Calculated properties

[DFT-HSE06] BaHf(AsO4)2 (C2/m, No. 12): calculated least direct gap = 6.16 eV
[DFT-r2SCAN] Li2Hg (P6/mmm): formation energy = -0.28 eV/atom
[G0W0 with spin-orbit coupling] potassium trifluorostannate(II) (KSnF3) (R3c, No. 161): calculated band gap = 7.03 eV
[r²SCAN+rVV10] YAlBr6 (R3, No. 146): density = 4.06 g/cm³, energy above competing phases = 21 meV/atom, cohesive energy = 3.79 eV/atom
[DFT-r2SCAN] Ti2CuBe16 (R3m, No. 160): net magnetic moment = 0.00 μB/atom
[r²SCAN+rVV10] Ca2Bi (I4/mmm, No. 139): net magnetic moment = 0.00 μB/atom
[time-dependent LDA] GdHS2 (P21/m, No. 11): main peak of electron energy loss by TDDFT = 18.7 eV
[DFT-PBEsol] Na4AlGe (P4/nmm): formation energy = -0.09 eV/atom
[r²SCAN+rVV10, from the Fermi surface] Ca3Zn2Ga2 (Immm, No. 71): mean plasma frequency = 4.12 eV
[DFT-r2SCAN] LiAgSn2Te3 (R3m, No. 160) (remark: without LO-TO splitting): highest zone-center phonon frequency = 284 cm-1
[r²SCAN+rVV10, for the best-conducting or the mean polarisation] AcTe2F (Amm2, No. 38): energy of the lowest plasmon for the best-conducting or the mean polarisation = 2.76 eV
[r²SCAN+rVV10] Tl2PbHfSe4 (C2/c): calculated least direct gap = 1.66 eV
[PBEsol, at 300 K with vibrations] YRu4P12 (Im-3, No. 204): volume at 300 K with vibrations by PBEsol = 15.20 Å³ per atom
[DFT-HSE06] strontium aluminum niobate (Sr2AlNbO6) (Fm-3m, No. 225): calculated least direct gap = 4.53 eV
[r²SCAN, averaged at 300 K] LiSi2N3 (Cmc21, No. 36): mean hole mass = 1.97 mₑ
[r²SCAN+rVV10, averaged at 300 K] RbFeS2 (C2/c, No. 15): mean hole mass = 1.34 mₑ